Simulation summary

Within HSE06 hybrid DFT, a (100) surface slab of In3Zr (roughly 11 Å in thickness, outermost In sites occupied by Mg) is found to have a N(E) within ~0.2 eV of EF of 0.615 states/eV per atom.
Within HSE06 hybrid DFT, Al4Cu5 (I4/mmm) is found to have a N(E) within ~0.2 eV of EF of 0.221 states/eV per atom.
Within optPBE-vdW, In2PdLa2 (C2/m) is found to have a N(E) within ~0.2 eV of EF of 0.808 states/eV per atom.
The (10-10) surface plane of Sn2Ni2ScLa (P-3m1) (7.6 Å thin film) was studied in r2SCAN meta-GGA, where its N(E) within ~0.2 eV of EF equals 0.861 states/eV per atom.
Within r2SCAN meta-GGA, the (110) surface plane of SnCu2Sc2 (Cmmm) (11.9 Å thin film) is found to have a N(E) within ~0.2 eV of EF of 0.705 states/eV per atom.
The (10-10) surface plane of InIrHf (P-62m) (8.8 Å thin film) was studied in r2SCAN+SOC, where its N(E) within ~0.2 eV of EF equals 0.455 states/eV per atom.
Within DFT (PBEsol), the (001) surface plane of In5Cu2Sr (C2/m) (8.1 Å thin film) is found to have a N(E) within ~0.2 eV of EF of 0.444 states/eV per atom.
The (110) surface plane of Hf3Mg5 (P4/mmm) (6.6 Å thin film) was studied in DFT (PBEsol), where its N(E) within ~0.2 eV of EF equals 0.968 states/eV per atom.
Within r2SCAN meta-GGA, a (001) film of Ir2Ni (about 12 Å thick ({110} on the underlying cubic axes)) is found to have a N(E) within ~0.2 eV of EF of 1.354 states/eV per atom.
Cu2Au3Ge (P4/mmm) was studied in DFT (PBEsol), where its N(E) within ~0.2 eV of EF equals 0.324 states/eV per atom.
Within DFT (PBEsol), the (100) surface plane of PtLa3Te2 (I4/mmm) (6.7 Å thin film) is found to have a N(E) within ~0.2 eV of EF of 0.861 states/eV per atom.
Cd2SrGe2 (I4/mmm) was studied in HSE06 hybrid DFT, where its N(E) within ~0.2 eV of EF equals 0.339 states/eV per atom.